Simulation summary

At the r²SCAN ΔSCF on r²SCAN+rVV10 geometries level, a surface Zn atom (bonded to 3 O, and to O of the adsorbate; 1.6 Å below the adsorbate-free surface's top heavy atom) beside reacted hexafluoroacetylacetone (enol) (split into C5HF6O2 (on In and Zn) and H (on O)) on clean amorphous InGaZnO4 (coverage 0.86 per nm²) (remark: its lab check passed, but had no case like this; one small patch, and a learned potential made the glass; its calibration, in a metal, may not carry over; other products may be lower) shows a Zn 2p3/2 binding energy (referenced to the vacuum level of the adsorbate-free surface, calibrated to one measured line) of 1027.53 eV.